Computed values

formula & space group & case & method & volume [Å³/atom] \\
\hline
AgRh$_7$ & Fm$\bar{3}$m & - & PET-OMat-S (machine-learned potential) & 14.4 \\
Nb$_2$PdSe$_6$ & C2/m & -1% biaxial strain in the (100) plane & r2SCAN+D3(BJ) & 21.7 \\
SnSc$_2$S$_4$ & Cmcm & - & MACE-MPA-0 (machine-learned potential) & 21.5 \\
H$_4$MnO$_2$F$_2$ & C2/m & - & rev-vdW-DF2 & 9.0 \\